Formula, Space group, Case, Theory, Remark, Result
wurtzite AlN, P63mc, "Ca on Al's site next to Zr on Al's site, charge 0, atom: Ca with 4 N at 2.19 to 2.23 Å, part of the defect", PBEsol ΔSCF on r2SCAN geometries, "such values missed their lab check, which had only other elements", Ca 2p BE shift referenced to the calcium-on-aluminum defect with charge -1 0.63 eV
Hf0.5Zr0.5O2 with the antipolar Pbca structure, -, "in-plane lattice fixed to the polar phase's (011) plane at 0% biaxial strain, most stable orientation of this phase, one Hf16Zr16O64 special quasirandom structure", HSE06 on r2SCAN+rVV10 geometries, not checked against measurements, "highest occupied state relative to that of the polar Pca2_1 film (anion alignment) -0.12 eV; CBM position referenced to the CBM of the polar Pca21 film, using anion alignment -0.19 eV"